{"compound": "Si₃B₂₂C₄", "space_group": "Cm", "system": "(010) surface", "method": "r2SCAN", "surface energy [J/m2]": 3.05}
{"compound": "Au₄TbAg₄K₅F₃₂", "space_group": "P4", "system": "(101) surface", "method": "r2SCAN", "remark": "may be polar", "surface energy [J/m2]": 0.32}
{"compound": "Ba₂Si₅N₈", "space_group": "Pmn2₁", "system": "(101) surface", "method": "r2SCAN", "remark": "may be polar", "surface energy [J/m2]": 1.97}
{"compound": "HfTiFe3Ga", "space_group": "R3m", "system": "(0001) surface", "method": "r2SCAN", "surface energy [J/m2]": 2.37}
{"compound": "FeCuTmBaO₅", "space_group": "P4mm", "system": "(103) surface", "method": "r2SCAN+U", "remark": "may be polar", "surface energy [J/m2]": 1.08}
{"compound": "chalcopyrite GaAgS₂", "system": "(102) surface", "method": "r2SCAN", "surface energy [J/m2]": 0.50}
{"compound": "Pd₅NiP", "space_group": "P4/mmm", "system": "(112) surface", "method": "r2SCAN", "surface energy [J/m2]": 1.38}
{"compound": "Nb₄CdCuBr₄F₂₄", "space_group": "P1̄", "system": "(010) surface", "method": "r2SCAN+rVV10", "surface energy [J/m2]": 0.15}
{"compound": "AlGaS₃", "space_group": "Cc", "system": "(201) surface", "method": "r2SCAN", "surface energy [J/m2]": 0.42}
{"compound": "antifluorite Rb₂O", "system": "(331) surface", "method": "r2SCAN", "surface energy [J/m2]": 0.26}
{"compound": "Ti3BC2", "space_group": "Cmcm", "system": "(131) surface", "method": "r2SCAN", "surface energy [J/m2]": 2.39}
{"compound": "Cr₄NiMgS₈", "space_group": "I4̄m2", "system": "(001) surface", "method": "r2SCAN", "remark": "may be polar", "surface energy [J/m2]": 0.78}
{"compound": "KNbF6", "space_group": "Fm-3m", "system": "(100) surface", "method": "r2SCAN", "surface energy [J/m2]": 0.08}
{"compound": "Zn₃HgS₄", "space_group": "Pmn2₁", "system": "(230) surface", "method": "r2SCAN", "surface energy [J/m2]": 0.40}
{"compound": "AuPd₆Fe", "space_group": "I4₁/amd", "system": "(102) surface", "method": "r2SCAN", "surface energy [J/m2]": 1.43}
{"compound": "GaMn₂AgTe₄", "space_group": "C2", "system": "(102̄) surface", "method": "r2SCAN+rVV10", "surface energy [J/m2]": 0.55}
{"compound": "SiPN3", "space_group": "Cc", "system": "(110) surface", "method": "r2SCAN", "remark": "may be polar", "surface energy [J/m2]": 1.85}
{"compound": "Pd₄Co₂P", "space_group": "P4/mmm", "system": "(100) surface", "method": "r2SCAN", "surface energy [J/m2]": 1.59}
{"compound": "NbP", "space_group": "I4₁md", "system": "(102) surface", "method": "r2SCAN", "surface energy [J/m2]": 2.46}
{"compound": "Ru₃VSi₂", "space_group": "Cmcm", "system": "(132) surface", "method": "r2SCAN", "surface energy [J/m2]": 1.98}
{"compound": "Al₄MnY", "space_group": "F4̄3m", "system": "(311) surface", "method": "r2SCAN", "surface energy [J/m2]": 1.06}
{"compound": "ScAgBa₂O₄", "space_group": "P4/mmm", "system": "(210) surface", "method": "r2SCAN", "surface energy [J/m2]": 0.94}
{"compound": "Mn₃V₃C", "space_group": "Fd3̄m", "system": "(111) surface", "method": "r2SCAN", "surface energy [J/m2]": 2.30}
{"compound": "LiMnAs", "space_group": "F-43m", "system": "(211) surface", "method": "r2SCAN", "remark": "may be polar", "surface energy [J/m2]": 1.05}